First-principles data

Task: estimate the r2SCAN+D4 result for LaPtAs [F-43m].
Answer: net magnetic moment μ 0.0 μ_B/atom

Q: What does DFT-r2SCAN give for AlTi3S6 [C2/m]?
A: The net magnetic moment μ is 0.0 μ_B/atom.

Task: estimate the DFT-r2SCAN result for RbKSe3 [Cmc2_1].
Answer: net magnetic moment μ 0.0 μ_B/atom

Q: What does r2SCAN+rVV10 give for Li2Ba4Cd3P6 [Cmcm]?
A: The net magnetic moment μ is 0.0 μ_B/atom.

Task: estimate the DFT-r2SCAN result for SrCuN [P4_2/mmc].
Answer: net magnetic moment μ 0.0 μ_B/atom

Q: What does r2SCAN+D4 give for YGeTe4 [P4/nmm]?
A: The net magnetic moment μ is 0.0 μ_B/atom.

Task: estimate the DFT-r2SCAN result for KHoTi2O6 [Pmc21] (remark: 4f moments left out).
Answer: net magnetic moment μ 0.0 μ_B/atom

Task: estimate the DFT-r2SCAN result for Hf3ZnB4 [P-6m2].
Answer: net magnetic moment μ 0.0 μ_B/atom

Task: estimate the DFT-r2SCAN result for LaSc3Al4 [P4/mmm].
Answer: net magnetic moment μ 0.0 μ_B/atom

Task: estimate the DFT-r2SCAN result for TlSc2Ga3O9 [P6_3cm].
Answer: net magnetic moment μ 0.0 μ_B/atom

Q: What does vdW-DF-cx give for Sn4As2Te [R-3m]?
A: The net magnetic moment μ is 0.0 μ_B/atom.

Task: estimate the r2SCAN+rVV10 result for Tl2PtSiS4 [I4/mcm].
Answer: net magnetic moment μ 0.0 μ_B/atom